First-principles data

Formula & Space group & System & Method & Remark & Result \\
\hline
fluorine-exchanged hydroxylated α-Al$_{2}$O$_{3}$(0001) (15.3 bridging OH nm⁻², 10.2 nm⁻² of them replaced by F) & - & 1.37 nm² surface cell & rev-vdW-DF2//r2SCAN+rVV10 & - & E$_{vac}$(modified) − E$_{vac}$(unmodified), each relative to the potential deep in the slab 2.47 eV \\
amorphous InGaZnO4 of low density (5.24 g/cm³) & - & 24 Zn atoms, defect-free, quenched sample 6 & r2SCAN meta-GGA & not checked against measurements; a learned potential made the glass & mean Zn 1s core-level binding-energy shift in the initial-state approximation for the 3 sites bonded to 3 O, with respect to the mean of all Zn sites 0.50 eV; mean Zn 1s core-level binding-energy shift in the initial-state approximation for the 18 sites bonded to 4 O, with respect to the mean of all Zn sites -0.07 eV; mean Zn 1s core-level binding-energy shift in the initial-state approximation for the 3 sites bonded to 5 O, with respect to the mean of all Zn sites -0.10 eV \\
NH$_{2}$NH adsorbate on Ru(0001) precovered with ethylcyclopentadienyl at an areal density of 1.3 nm⁻² & - & surface cell area 1.59 nm² & rev-vdW-DF2 & this method missed its lab check on clean surfaces; the clean surface's cell may differ in width & change in adsorption energy relative to the clean surface (positive = weaker binding) 0.23 eV \\
CaSi2 & R-3m & 0.2 at.% excess Si & r2SCAN + dilute-defect thermodynamics & this method missed its lab check on diffusion in compounds & Q$_{eff}$ for basal-plane diffusion via Ca vacancies at 300 °C, E$_{f}$ + E$_{m}$ 1.22 eV; Q$_{eff}$ for basal-plane diffusion via Si vacancies at 300 °C, E$_{f}$ + E$_{m}$ 1.84 eV; effective E$_{a}$ of diffusion by the divacancy mechanism at 300 °C, basal plane, sum of formation and migration energies 2.13 eV; effective activation energy for Ca interstitial-mediated diffusion in the basal plane at 300 °C (formation + migration) 5.87 eV; effective activation energy for Si interstitial-mediated diffusion in the basal plane at 300 °C (formation + migration) 2.02 eV \\
gas-phase dissociative ionization e⁻ + InMe2(dmae) → InMe2⁺ + dmae + 2 e⁻ & - & dmae: 2-dimethylaminoethoxo & r2SCAN-D4//ωB97X-D3(BJ) & not checked against measurements & thermodynamic energy threshold E$_{thr}$ at 0 K 9.54 eV \\
wurtzite AlN & P6$_{3}$mc, hexagonal & complex of a H interstitial and a Mg substitutional on Al, charge 0, atom: N with 1 H at 1.03 Å, 3 Al at 1.95 to 1.96 Å and 1 Mg at 2.13 Å, 1.0 Å from the defect & r2SCAN meta-GGA & - & N Bader charge q (ground state) -2.09 e; defect-induced change in the Bader charge on nitrogen 0.31 e \\
zinc-blende InP & F-43m & Cu on In's site, charge -2, no free-carrier scattering, 1e20 defects/cm³, 300 K, relaxation-time approximation & r2SCAN + T-matrix and Boltzmann transport & this method missed its lab check on dopants that give free carriers; the defect's scattering is probably a little low; the change in the bonds probably reaches beyond the atoms calculated & frequency up to which the spectral thermal conductivity integrates to 50% of κ$_{lat}$ 1.3 THz; phonon mean free path at 50% cumulative thermal conductivity 540 nm \\
isolated TiO$_{2}$(112) slab of 6 cation layers cleaved from bulk anatase (I41/amd) & - & ε$_{xx}$ = ε$_{yy}$ = +2%, clean slab & r2SCAN+rVV10 & not checked against measurements & mean bond distance from surface O to its 2 nearest-neighbor cations 1.85 angstrom; mean Bader charge of 2-coordinate oxygen at the surface -1.08 e; mean bond distance from surface O to its 3 nearest-neighbor cations 1.96 angstrom; mean Bader charge of 3-coordinate oxygen at the surface -1.15 e \\
bare Mo(110) & - & ordered monolayer of the carboxylic acid C7H6O2 (R-COOH → RCOO* + ½ H2, R = phenyl), 3.58 molecules per nm², 1 per cell & BEEF-vdW on rev-vdW-DF2 geometries & not checked against measurements & φ (uncoated substrate) 4.79 eV \\
wurtzite-phase AlN(0001) layer between two molybdenum (110) contacts held at the same potential & - & 6 cation planes thick, bcc Mo strained to fit the film, abrupt single-domain model, planes counted from the interface that the polarization points away from & r2SCAN+rVV10 & not checked against measurements & mean QTAIM charge of the cations in cation plane 1 2.38 e; mean QTAIM charge of the cations in cation plane 2 2.39 e; mean QTAIM charge of the cations in cation plane 3 2.39 e; mean QTAIM charge of the cations in cation plane 4 2.39 e; mean QTAIM charge of the cations in cation plane 5 2.39 e; mean QTAIM charge of the cations in cation plane 6 2.14 e \\
cubic AlRu & Pm$\bar{3}$m, cubic & free-standing [110] NW (diameter 1.2 nm), 36 atoms/cell, cell formula Al$_{18}$Ru$_{18}$, 300 K, I ∥ wire axis & PBEsol on rescaled r2SCAN geometries & not checked against measurements; functionals differ widely on its moments & Sharvin conductance 6.17 G₀; ballistic conductance per unit cross-sectional area 0.424 ×10¹⁵ S/m²; Sharvin conductance per unit area relative to the bulk value 0.310; electrical conductivity normalized to the bulk value for the same constant relaxation time 0.0901; relative contribution of the majority spin channel to the total ballistic conductance 50 % \\
one Li atom on free-standing monolayer h-BN with a six-atom hole (one ring) whose 6 rim atoms each carry one H & - & at the transition state for passing through & r2SCAN+rVV10 & - & distance from the sheet's mid-plane 0.11 angstrom; net atomic charge of Li from Bader analysis 0.82 e; Li magnetic moment (Hirshfeld) 0.23 μB; M$_{tot}$ 1 μB; shortest Li-H distance 1.72 angstrom; shortest Li-B distance 2.36 angstrom \\
3C-SiC & F$\bar{4}$3m, cubic & Mo substitutional on Si & DD-RSH-CAM & less sure for a partly filled d or f shell & (2+/1+) level relative to the valence band maximum 0.73 eV; (2+/1+) level's depth below the conduction band minimum 1.71 eV; (1+/0) level relative to the valence band maximum 1.33 eV; (1+/0) level's depth below the conduction band minimum 1.12 eV \\
SiO$_{2}$ & - & recoil event initiated on the silicon sublattice, α-quartz structure, bonded to 4 O, 180-atom cell at 0 K, kicked about 3° off the line of one of its bonds, away from that neighbour, 66° from pointing at a bonded neighbour, 68° from the c axis, on a line that passes 1.4 Å from the Si atom 4.7 Å ahead, one trajectory after a recoil of 39.1 eV & HSE06 on r2SCAN geometries & not checked against measurements & excess energy of the relaxed damaged cell over the undamaged cell 8.08 eV \\
gas-phase reaction GaH(NMe2)2 → GaH(NMe2) + NMe2 & - & - & ωB97M-V//PBE0-D3(BJ) in PySCF & not checked against measurements & BDE_298 315.6 kJ/mol \\
tetragonal Al$_{2}$Cu & I4/mcm, tetragonal & Si diffusion via vacancies, Al-site species + V_Al pair, chemical-potential range cut off by elemental precipitation or spontaneous vacancies, stability against other compounds not imposed & RPBE on r2SCAN geometries & the same calculation in r2SCAN missed its lab check; an upper bound; diffusion in real samples may be far faster & activation energy of diffusion with equilibrium vacancies, Cu-rich 1.71 eV; activation energy of diffusion with equilibrium vacancies, Al-rich 1.94 eV \\